Computed values

[r²SCAN] trigonal As2 Cs1 O8 Sb1 (P-3): conduction-band effective mass = 0.68 m₀